First-principles data

trigonal Co3Fe2Mn (P-3m1, No. 164) was studied in r2SCAN, where its net magnetic moment μ equals 2.33 μB/atom.
Within r2SCAN+rVV10, trigonal Sn2Cs3O3Br (P-3m1, No. 164) is found to have a theoretical band gap of 2.33 eV.
hexagonal ZrCo2Ge (P63/mmc, No. 194) was studied in r2SCAN, where its crystallographic density D_x equals 8.07 g cm⁻³, its decomposition energy (negative if stable) equals 132 meV/atom, its E_coh equals 5.14 eV/atom and its Fermi-level density of states equals 0.64 per eV per atom.
Within HSE06, orthorhombic InRbH2 (Cmcm, No. 63) is found to have a net magnetic moment μ of 0.00 μB/atom.
Within r2SCAN+U, Rb2MnVF6 (P-6m2) is found to have a highest magnetic moment on any atom of 4.22 Bohr magnetons, a magnetic polarization J of 0.00 T and an energy gain of the FM state over the most stable alternative spin configuration of -36.9 meV per magnetic atom.
GaTaF6 (P-1) was studied in HSE06, where its theoretical band gap equals 1.84 eV.
triclinic C5H10PN (P1, No. 1) was studied in r2SCAN+D4, where its crystallographic density D_x equals 1.14 g cm⁻³ and its decomposition energy (negative if stable) equals 177 meV/atom.
Within r2SCAN+D4, triclinic P2H4I3Cl (P1, No. 1) is found to have a net magnetic moment μ of 0.00 μB/atom.
trigonal InGeAsSe (P-3m1, No. 164) was studied in r2SCAN+rVV10, where its net magnetic moment μ equals 0.00 μB/atom.
monoclinic Ni3Ca2O6 (C2/m, No. 12) was studied in r2SCAN+rVV10, where its crystallographic density D_x equals 4.88 g cm⁻³, its decomposition energy (negative if stable) equals 85 meV/atom and its E_coh equals 5.17 eV/atom.
hexagonal BiHf5 (P-62m, No. 189) was studied in r2SCAN, where its E_form equals 0.01 eV/atom.
Within r2SCAN, orthorhombic Fe2MnS4 (Pmn21, No. 31) is found to have a crystallographic density D_x of 3.29 g cm⁻³, a decomposition energy (negative if stable) of 46 meV/atom and an E_coh of 4.15 eV/atom.